crystal, symmetry, theory, remark, result
CaO6PbSe, #149, GGA-PBEsol, -, K0 98 GPa
C10H8ClNO2S, #2, rVV10, without LO-TO splitting, top zone-centre optical mode 3159 cm-1